Cu adatom on Ir(110) / DFT-PBEsol / shortest distance to an Ir atom at the most stable adsorption site 2.47 Å / had at the global-minimum site (zero at the clean surface's outermost atom) 1.19 Å / Bader charge in the most favourable adsorption site 0.20 e / adatom local spin magnetic moment, magnitude, by Hirshfeld analysis at the energetically most favourable site 0.00 Bohr magnetons